First-principles data

Crystal  Symmetry  Theory  Energy of formation [eV per atom]
C2GeSi2Sn  P3m1  DFT-PBE  0.5